First-principles data

DFT-HSE06 predicts that an oxygen vacancy with H added, close to the interface between Al₂O₃ and Ga-terminated GaAs(001) (0.1 Å into the amorphous Al2O3 from interface 1, the upper cation-terminated (001) face of GaAs against Al2O3) (remark: one site in one model; one charge is only metastable; this method missed its lab check) has a Fermi level position above the GaAs VBM where the stable charge state changes between +1 and 0 of 1.54 eV.